Calculated properties

freestanding (011)-oriented HfO₂ thin film 8 cation layers thick, cut from the ferroelectric orthorhombic Pca2_1 phase, polar axis c, with 1 × (Cl⁻ added on the positive face and H⁺ added on the negative face) per 37 Å² cell / r2SCAN+rVV10 (remark: not checked against measurements) / mean bond length of Cl bound to 1 cation (at the polarization's positive face) 2.35 Å / mean Bader charge of Cl bound to 1 cation (at the polarization's positive face) -0.64 e / mean bond length of O bound to 2 cations (at the polarization's positive face) 1.97 Å / mean Bader charge of O bound to 2 cations (at the polarization's positive face) -1.25 e / mean bond length of O bound to 3 cations (at the polarization's positive face) 2.09 Å / mean Bader charge of O bound to 3 cations (at the polarization's positive face) -1.28 e